Compound, Case, Theory, Remark, Smallest bonded O–Hf distance [Å], max. O-Hf bond distance [Å], Oxygen–hafnium bond distance to the adsorbate [Å]
"HfO2(-111) (monoclinic, clean surface)", "surface O atom (bonded to 2 Hf, and to Hf of the adsorbate; level with the adsorbate-free surface's top heavy atom) beside the adsorbed product of the step HfCp(NMe2)3 → Hf(C5H5)(NMe2)2* + NMe2*, coverage 0.76 per nm²", r2SCAN+rVV10, the product may have lower forms, 2.07, 2.15, 2.00